Crystal; Functional; Remark; Result
lone Cu adatom on Cu(111) strained biaxially by +3%; r²SCAN+rVV10; not checked against measurements; lowest hopping diffusion barrier 0.065 eV
single adatom of Mo on Ru(0001) with one quarter of its top-layer sites taken by Au; RPBE; "not checked against measurements; the added element's arrangement is assumed"; "lowest hopping diffusion barrier 1.781 eV; E_exch, barrier for swapping with a top-layer atom 1.759 eV"